Simulation summary

## sixfold-coordinated site on the α-AlF₃ (01-12) surface, reaction Al(N2H4)2* + 3 F* → Al vacancy + AlF3(N2H4)2(g) at a top Al atom (originally bonded to 6 F), cell area 1.92 nm²
r2SCAN+rVV10 results
remark: not checked against measurements; a state may be metastable
ΔE_des of the etch product: 5.41 eV